{"formula": "a-HfO2 (6.7 OH/nm²)", "case": "reaction O-H* + Hf(NEtMe)4 → O-Hf(NEtMe)3* + HNEtMe (Hf(NEtMe)4 = tetrakis(ethylmethylamido)hafnium) at a full inhibitor layer of butylphosphonic acid (bound by BuPO3H2 + OH* → PC4H10O3* + H2O; 3.3 per nm²), 1.19 nm² cell, gas at 10 Pa", "xc": "transition-state theory on HSE06-D3(BJ)//r2SCAN+rVV10", "remark": "not checked against measurements; a structure isn't fully relaxed; from a constrained structure, not a true saddle; one patch of a glass that a learned potential made; other bonds change too; the final products' energy is unknown; with estimated vibrations", "lg(r_net / s⁻¹) per site, competing pathways excluded, T = 150 °C": -52.8, "lg(r_net / s⁻¹) per site, competing pathways excluded, T = 250 °C": -44.1, "lg(r_net / s⁻¹) per site, competing pathways excluded, T = 350 °C": -38.1}